Ga3 O7 P1 in R3m (+2% biaxial strain in the (0001) plane) was studied in GGA-PBE, where its harmonic average of the effective mass of holes over crystal directions equals 3.040 m0.

Cd1 Mg3 Se6 Zn2 in P3m1 (+3.38% shear strain between [1-100] and [0001]) was studied in GGA-PBE, where its harmonic average of the effective mass of holes over crystal directions equals 0.448 m0, its strain energy E$_s$ equals 1.398 meV per atom and its σ$_{shear}$ equals 0.500 GPa.

Within PBEsol+D3, Mg1 O4 Si1 Zn1 in I2$_1$2$_1$2$_1$ (+4.5% shear strain between [010] and [100]) (remark: doubtful) is found to have a harmonic average of the effective mass of holes over crystal directions of 3.140 m0.

Bi1 In2 O6 Sc1 in P$\bar{3}$m1 was studied in GGA-PBEsol, where its harmonic average of the effective mass of holes over crystal directions equals 1.583 m0.

Within GGA-PBE, Ba2ZrSnO6 in P4/mmm (remark: doubtful) is found to have a harmonic average of the effective mass of holes over crystal directions of 1.222 m0.

Hf1 O6 Sr2 Zr1 in I4/m (+0.8% biaxial strain in the (001) plane) was studied in LDA (remark: doubtful), where its harmonic average of the effective mass of holes over crystal directions equals 2.485 m0.

Within GGA-PBEsol, Al1 In2 N4 Y1 in P3m1 is found to have a harmonic average of the effective mass of holes over crystal directions of 0.664 m0.

An atomically thin sheet of Ge1 Sb4 Sn1 Te8 (-1% uniaxial strain along a shortest lattice vector) was studied in GGA-PBE, where its harmonic average of the effective mass of holes over crystal directions equals 0.402 m0, its strain energy E$_s$ equals 0.678 meV per atom and its σ$_{2D}$ (uniaxial, tensile positive) equals -0.799 N/m.

Within GGA-PBEsol, ScInSi2O7 in C2 is found to have a harmonic average of the effective mass of holes over crystal directions of 2.232 m0.

Within GGA-PBEsol, O6 Pb1 Sr1 Ti2 in P4/mmm (-3% biaxial strain in the (001) plane, other dimensions held) is found to have a harmonic average of the effective mass of holes over crystal directions of 0.714 m0, a strain energy E$_s$ of 34.74 meV per atom and an average in-plane stress (σ$_{xx}$ + σ$_{yy}$)/2 (tensile > 0) of -16.29 GPa.

Be1 Cd1 Cl1 N1 in P3m1 was studied in WC (remark: doubtful), where its harmonic average of the effective mass of holes over crystal directions equals 0.443 m0.

Al3 As2 P1 in P3m1 was studied in LDA, where its harmonic average of the effective mass of holes over crystal directions equals 0.280 m0.

Within GGA-PBEsol, InGaO3 in R-3 (-2.4% uniaxial strain along [1-100], other dimensions held) (remark: doubtful) is found to have a harmonic average of the effective mass of holes over crystal directions of 1.440 m0.

LaTa3O9 in C2/m (+2% uniaxial strain along [010], other dimensions held) was studied in r²SCAN (remark: doubtful), where its harmonic average of the effective mass of holes over crystal directions equals 1.644 m0.

Within GGA-PBE, AgBiF4 in R-3m (remark: doubtful) is found to have a harmonic average of the effective mass of holes over crystal directions of 4.355 m0.

Within r²SCAN, Cs3YBr6 in Fm-3m (remark: doubtful) is found to have a harmonic average of the effective mass of holes over crystal directions of 2.676 m0.

Within PBE+D3(BJ), Cl8 Hf1 Zr1 in P2 (+3% biaxial strain in the (001) plane, other dimensions held) (remark: doubtful) is found to have a harmonic average of the effective mass of holes over crystal directions of 2.485 m0.

Within GGA-PBEsol, Ga1 N2 Sc1 in P3m1 (+4.5% biaxial strain in the (11-20) plane) (remark: doubtful) is found to have a harmonic average of the effective mass of holes over crystal directions of 0.873 m0.

Within PW91, Al2 N4 Sc1 Y1 in Pmm2 is found to have a harmonic average of the effective mass of holes over crystal directions of 0.429 m0.

Ge3 N8 Si3 in P$\bar{6}$ (+1.5% biaxial strain in the (0001) plane) was studied in optB88-vdW (remark: doubtful), where its harmonic average of the effective mass of holes over crystal directions equals 2.934 m0.

Within r2SCAN+D3(BJ), As3 Ga4 P1 in Cm (-3% biaxial strain in the (001) plane, other dimensions held) is found to have a harmonic average of the effective mass of holes over crystal directions of 0.226 m0, a strain energy E$_s$ of 25.29 meV per atom and an average in-plane stress (σ$_{xx}$ + σ$_{yy}$)/2 (tensile > 0) of -6.590 GPa.

O9 Ta2 Te2 in Fdd2 (on the lattice of Te2V2O9) was studied in GGA-PBE, where its harmonic average of the effective mass of holes over crystal directions equals 1.453 m0.

As1 Ca2 H1 in P$\bar{6}$m2 (at 6 GPa) was studied in r²SCAN, where its harmonic average of the effective mass of holes over crystal directions equals 1.076 m0.

Cs2 Pd2 Pt1 S4 in Fmmm was studied in GGA-PBE, where its harmonic average of the effective mass of holes over crystal directions equals 3.591 m0.